DFT results

compound, symmetry, theory, remark, result
ordered Cs0.5Rb0.5MgCl3, Fm-3m, r²SCAN+D3(BJ)-ATM, -, average electronic part of the relative permittivity 2.802; mean long-wavelength refractive index 1.674; extraordinary minus ordinary refractive index 0.000
GaIrTiSr, F-43m, GGA-PBEsol, doubtful, average electronic part of the relative permittivity 34.40; mean long-wavelength refractive index 5.865
Al4ScSb4P, I-4, GGA-PBEsol, -, average electronic part of the relative permittivity 11.81; mean long-wavelength refractive index 3.437
ScLiK2I3Br3, Cm, r²SCAN+D3(BJ)-ATM, -, average electronic part of the relative permittivity 3.576; mean long-wavelength refractive index 1.891